Computed values

According to HSE06 on r²SCAN geometries, a Zn atom (bonded to 4 O at 1.93 to 2.07 Å) in low-density amorphous InGaZnO4 (4.75 g/cm³) (defect-free, quenched sample 3) (remark: such values missed their lab check; a learned potential made the glass) has a C_Q(⁶⁷Zn) of 18.4 MHz.